DFT results

With DFT (r2SCAN), we obtain for neutral V_S (next to 2 Re) in Re₃SnS₄Te₄ (#160) (24-atom cell, from the pure elements) a defect formation enthalpy ΔH_f of 2.8 eV.
With DFT-PBEsol, we obtain for neutral V_Pd in PdSbF₆ (#225) (32-atom cell, from the pure elements) a defect formation enthalpy ΔH_f of -1.2 eV.